First-principles data

According to transition-state theory on ωB97M-V//PBE0-D3(BJ), the gas-phase reaction Zr(NMe2)3(NEt2) → Zr(NHEt)(NMe2)3 + C2H4 (remark: not checked against measurements) has a log10 of the first-order rate coefficient at the high-pressure limit, in s⁻¹, at 200 °C of -17.0, a log10 of the first-order rate coefficient at the high-pressure limit, in s⁻¹, at 300 °C of -11.7 and a log10 of the first-order rate coefficient at the high-pressure limit, in s⁻¹, at 400 °C of -8.0.